compound & case & functional & remark & on-site force constant of Se along the softest direction [eV/Å²] & middle eigenvalue of the on-site force-constant matrix of Se [eV/Å²] & largest eigenvalue of the on-site force-constant matrix of Se [eV/Å²] \\
\hline
Si & substitutional Se dopant, neutral charge state & DFT-HSE06 & rough, as its electronic state depends on the k-points; the force constants are rough & 6.4 & 6.4 & 7.9 \\